Computed values

rubidium hexafluorotitanate(IV) (Rb<sub>2</sub>TiF<sub>6</sub>) in Fm-3m, with the lattice vectors of Cs<sub>2</sub>TiF<sub>6</sub>; HSE06; absorption edge at α = 10 μm⁻¹: 7.582 eV; reflectance at 589 nm: 2.795 %; optical constant n at 589 nm: 1.401; k at 589 nm: 0.000; optical constant n at 193 nm: 1.561; k at 193 nm: 0.000
CaMg<sub>2</sub>NAs in P4/mmm; MN15; absorption edge at α = 10 μm⁻¹: 2.980 eV; reflectance at 589 nm: 23.68 %; optical constant n at 589 nm: 2.896; k at 589 nm: 0.000; optical constant n at 193 nm: 2.843; k at 193 nm: 2.373